First-principles data

According to r²SCAN+rVV10, MoOCl4 adsorbed on a full inhibitor layer of acetylacetone (enol) (bound by Hacac + OH* → C5H7O2* + H2O; 3.6 per nm²), less one molecule per cell, on amorphous Al2O3 with 7.2 OH/nm² (1.11 nm² surface unit cell) (remark: a better pose may have been missed; one patch of a glass that a learned potential made; the slab has a lower form) has a smallest separation between an Cl atom of the molecule and an H atom of an inhibitor of 2.65 Å, an elevation of the precursor's Mo above the highest non-hydrogen atom of the undisturbed layer of 0.4 Å and a Bader net charge of the adsorbate of -0.40 e.